According to DFT-r2SCAN, the (10-11) facet of hexagonal BaAg2 (space group P6/mmm) (terminated by Ag over Ba) has a γ_surf of 0.5 J/m².